| Compound | Space group | Method | Magnetic moment [μB/atom] |
|---|---|---|---|
| MoFe2B4 | Immm | DFT-r2SCAN | 0.3 |